Within r2SCAN+rVV10 on rescaled rev-vdW-DF2 geometries, inward hopping of C atoms at the NiAl(110) surface with Al/Ni termination (1.4 C atoms/nm², from its most stable site on the surface to that up to 2.15 Å deep) (remark: not checked against measurements) is found to have an overall activation energy (no ZPE) of 1.07 eV.
The reaction H* + H* → H2(g) (recombinative desorption) at an adatom and the nearest rest atom (Si-H and Ge-H) on Si(111)-2×2 with adatoms, otherwise clean (1.54 nm² cell) was studied in HSE06-D3(BJ)//r2SCAN+rVV10 (remark: r2SCAN+rVV10 missed its lab check on barriers), where its energy barrier equals 2.14 eV and its barrier for the back reaction of the adsorbed products equals 0.86 eV.
Within r2SCAN, interstitial O in amorphous In-Ga-Zn oxide (In:Ga:Zn = 5:1:3) (at a site where it rests at charge 0 as a peroxide ion, with O bonded to Zn at 2.03 Å, In at 2.18 Å, In at 2.65 Å, and O bonded to In at 2.10 Å, In at 2.16 Å, Fermi level at the conduction band minimum, against ½O2) (remark: a learned potential made the glass; not checked against measurements, and a related check on crystals missed; one site in one model) is found to have an energy required to form the defect in charge state 0 of 0.98 eV and an energy required to form the defect in charge state -2 of -0.04 eV.
A substitutional tungsten impurity at the aluminum site in monoclinic ordered In0.125Al0.875N (Cm) (an ordered alloy, on the 4b site with 4 N neighbours at a mean 1.90 Å) was studied in HSE06 (remark: spin-orbit coupling matters here, and is left out; less sure for a partly filled d or f shell; the host's gap may be too narrow), where its charge-state transition level (0/-1) referenced to the VBM equals 4.39 eV and its charge-state transition level (0/-1) under the CBM equals 0.16 eV.
The reaction O-H* + Ru(C6H6)(chd) → O-Ru(C6H6)(chd·H)* (Ru(C6H6)(chd) = (benzene)(1,3-cyclohexadiene)ruthenium) on Cu2O(100) surface bearing 5.6 bridging OH groups per nm², representing the native oxide of copper (1.43 nm² cell) was studied in HSE06-D3(BJ)//r2SCAN+rVV10 (remark: not checked against measurements), where its reaction energy from the separated reactants to the adsorbed products equals -0.07 eV.
the MoH(O)2F···SiH3SiH2F product complex formed by gas-phase ligand exchange between MoO2F2 and Si2H6 (singlet) was studied in ωB97X-D3(BJ), where its Mo–F separation for the bond that undergoes scission in the reaction equals 2.50 Å, its Mayer bond order of the Mo–F bond broken in the reaction equals 0.14, its Si–H separation for the bond that undergoes scission in the reaction equals 3.81 Å, its Mayer bond order of the Si–H bond broken in the reaction equals 0.00, its molybdenum–hydrogen distance for the bond that the reaction forms equals 1.70 Å and its Mayer bond order of the new Mo–H bond made by the reaction equals 0.95.
Within r2SCAN with HSE06 band edges, interstitial Ta in wurtzite GaN (P63mc) (remark: a lower state may be missing; a further charge may be stable) is found to have a maximum stable charge state, q_max of 5 e and a minimum stable charge state of 0.00 e.
Within ωB97M-V//ωB97X-D3(BJ), the gas-phase dissociation FSO3H⁻ (in loosely held pieces) → SO2F + OH⁻ (parent molecule: fluorosulfonic acid) (remark: not checked against measurements) is found to have an energy of dissociation at 0 K of 4.30 eV.